Calculated properties

dicerium trioxide [P-3m1, #164] was studied in r2SCAN, where its shear modulus μ equals 45 GPa and its E equals 120 GPa.
Within r2SCAN, cadmium pyrosulfate [P-1, #2] is found to have a shear modulus μ of 11.1 GPa and an E of 26 GPa.
BiKRbAs [P212121, #19] was studied in r²SCAN+rVV10, where its shear modulus μ equals 7 GPa and its E equals 18 GPa.
Within r2SCAN, La2SbAs [I41/amd] is found to have a shear modulus μ of 38 GPa and an E of 94 GPa.